Calculated properties

| crystal | space group | method | bulk resistivity at room temperature [μΩ-cm] |
|---|---|---|---|
| monoclinic La2AgGa3 | #8 | PBEsol | 64 |